DFT results

According to HSE06, a titanium–oxygen divacancy (V<sub>Ti</sub>–V<sub>O</sub>) in tetragonal TiSrO<sub>3</sub> (charge -1, spin 1/2, on the O site with 4 Sr and 2 Ti at a mean 2.49 Å, about C1 symmetry, nucleus: Sr with 12 O at 2.64 to 3.02 Å, 3.02 Å from the atom with the most spin) (remark: this charge is never the stable one; some of the distortion may be the host's own; the isotropic part lacks core polarization) has an isotropic ⁸⁷Sr hyperfine coupling constant of 0.57 MHz and a b(⁸⁷Sr) (hyperfine convention A∥ = a + 2b) of -0.24 MHz.